According to r²SCAN, LaMn2Ni3 (space group P6/mmm) has an average volume per atom of 16 Å³ per atom.
At the r2SCAN+rVV10 level, rhombohedral Mn2NiCa6N6 (space group R-3) shows an average volume per atom of 15 Å³ per atom.